1. the aqueous cleavage of the Si-C bond of Si(OH)3-CH3 (a cluster model of a low-k organosilicate) by F⁻, 1 further explicit water, etchant at 1 mol/L, associative path: LC-ωPBE-D3(BJ)/SMD//B3LYP-D4 (remark: this method missed its lab check; the change with temperature is unreliable; B3LYP-D4 and ωB97M-V disagree, so the saddle may be misplaced; with so few waters the barrier may be far off) log10(k_Eyring/s⁻¹) per bond at 80 °C with 1 mol/L etchant -9.6
2. rearranged form of amorphous SiO2 with F, one impact of a neutral 50 eV Ar atom, incident along the normal, on a line that passes 0.56 Å from F 1.4 Å below the top and 0.92 Å from Si 2.3 Å below the top, slab at 0 K, depths below the host's highest atom, negative above it: r2SCAN molecular dynamics (remark: one trajectory, not a mean; a learned potential made the glass) projectile's kinetic energy 29.5 fs into the simulation 6.30 eV, projectile's kinetic energy 41.8 fs into the simulation 4.78 eV, projectile's kinetic energy 70.1 fs into the simulation 2.88 eV, projectile's kinetic energy 119.4 fs into the simulation 1.41 eV, projectile's kinetic energy 189.5 fs into the simulation 1.34 eV, projectile's kinetic energy 251.9 fs into the simulation 0.35 eV